Computed values

r²SCAN+D3(BJ)-ATM run on monoclinic Na2In2GeSe6 [Cc], neutral Se monovacancy (V(Se)) (site 5 of 6), vs. pure elements, 44 atoms/cell (remark: doubtful: it includes the strain energy of another functional's geometry) finished: defect formation energy = 2.44 eV
r²SCAN+rVV10 run on rhombohedral Ti2Zr2MoC5 [R3m], neutral C monovacancy (V(C)) (site 3 of 5), vs. pure elements, 40 atoms/cell finished: defect formation energy = 1.36 eV
PET-MAD-S 1.6 (machine-learned potential) run on monoclinic AgSn4 [C2/m], neutral Ag monovacancy (V(Ag)), 30-atom cell, Sn-rich growth conditions finished: defect formation energy = 1.02 eV
DFT-LDA run on Ba3PtO4 [I4/mmm], neutral Ba vacancy (4-fold site), 32-atom cell, from the pure elements (remark: doubtful: it includes the strain energy of another functional's geometry) finished: defect formation energy = 4.58 eV
vdW-DF run on monoclinic CoTeBr [C2/m], neutral Co-on-Te antisite (Co(Te)), vs. pure elements, 36 atoms/cell (remark: doubtful: it includes the strain energy of another functional's geometry) finished: defect formation energy = 1.92 eV
r²SCAN+SOC run on trigonal Sr3NbAl2O9 [P-3m1], neutral Sr monovacancy (V(Sr)) (site 2 of 2), vs. pure elements, 45 atoms/cell finished: defect formation energy = 9.65 eV
r²SCAN+rVV10 run on triclinic ordered ZnS0.1Te0.9 [P1], neutral Te monovacancy (V(Te)) (site 5 of 9), vs. pure elements, 40 atoms/cell finished: defect formation energy = 3.28 eV
MACE-MPA-0 (machine-learned potential) run on La2Pd2PAsO2 [P4mm], neutral La vacancy (site 1 of 2), 32-atom cell, from the pure elements finished: defect formation energy = 7.58 eV
r²SCAN+SOC run on trigonal Sc3PtZn3Si2 [P31m], neutral interstitial Xe atom (Xe(i)), vs. pure elements, 27 atoms/cell finished: defect formation energy = 10.52 eV
GGA-PBEsol run on trigonal In5AlAs3Sb3 [P3m1], neutral As monovacancy (V(As)) (site 2 of 3), vs. pure elements, 36 atoms/cell finished: defect formation energy = 1.92 eV
GGA-PBEsol run on Sn2GeSi5 [Cmm2], neutral Sn-on-Ge antisite, 32-atom cell, from the pure elements finished: defect formation energy = 0.32 eV
WC run on triclinic MgFe2P2O8 [P1], neutral Mg self-interstitial (Mg(i)), vs. pure elements, 26 atoms/cell (remark: doubtful: it includes the strain energy of another functional's geometry) finished: defect formation energy = -1.59 eV
BLYP run on tetragonal ZrOS [P4/nmm], neutral O vacancy, 24-atom cell, from the pure elements (remark: doubtful: it includes the strain energy of another functional's geometry) finished: defect formation energy = 4.34 eV
r²SCAN run on monoclinic W2MoN3 [C2], neutral N monovacancy (V(N)), vs. pure elements, 36 atoms/cell finished: defect formation energy = 0.09 eV
PET-OMAD-S+D3(BJ) (machine-learned potential) run on monoclinic ordered HfS1.25Te0.75 [Pm], neutral Hf self-interstitial (Hf(i)), vs. pure elements, 24 atoms/cell finished: defect formation energy = -0.99 eV
r²SCAN run on CuI3 [P-1], neutral O interstitial, 32-atom cell, Cu-rich finished: defect formation energy = 0.27 eV
GGA-PBEsol run on Sc3RuPd2 [P4/mmm], neutral Pd vacancy, 24-atom cell, from the pure elements finished: defect formation energy = 2.25 eV
rev-vdW-DF2 run on ScHf3Te8 [C2/m], neutral Sc interstitial, 24-atom cell, from the pure elements finished: defect formation energy = -2.31 eV
HSE run on tetragonal La4Cu2O [I4/mmm], neutral O monovacancy (V(O)), vs. pure elements, 35 atoms/cell (remark: doubtful: it includes the strain energy of another functional's geometry) finished: defect formation energy = 6.50 eV
GAM run on triclinic MgCu2P2O8 [P1], neutral Cu monovacancy (V(Cu)) (site 2 of 2), vs. pure elements, 26 atoms/cell (remark: doubtful: it includes the strain energy of another functional's geometry) finished: defect formation energy = 2.94 eV
GGA-PBEsol run on monoclinic Rh3NiB2 [C2/m], neutral Ni monovacancy (V(Ni)), vs. pure elements, 36 atoms/cell finished: defect formation energy = 0.68 eV
SevenNet-l3i5 (machine-learned potential) run on MgScAlO4 [Imma], neutral F interstitial, 28-atom cell, from the pure elements finished: defect formation energy = 0.60 eV
GGA-PBEsol run on TaNbSi3C5 [P3m1], neutral Ta-on-Nb antisite, 40-atom cell, from the pure elements finished: defect formation energy = -0.15 eV
SevenNet-l3i5 (machine-learned potential) run on trigonal ScIn4GaN6 [P3], neutral Ga-on-In antisite (Ga(In)) (site 1 of 2), vs. pure elements, 36 atoms/cell finished: defect formation energy = -0.98 eV